Computed values

Compound, Space group, Case, Theory, Thermopower S with 1e+18 carriers/cm³ at 900 K [μV/K], Thermopower S with 1e+19 carriers/cm³ at 900 K [μV/K], Thermopower S with 1e+20 carriers/cm³ at 900 K [μV/K], Thermopower S with 1e+21 carriers/cm³ at 900 K [μV/K]
Sr2(CN2)Cl2, C2/m, holes, r2SCAN + SOC, 858, 660, 461, 262